Simulation summary

r2SCAN predicts that Ti2Ta4Ni3 (I4/mcm, no. 140) has a bulk modulus B_0 of 201 GPa.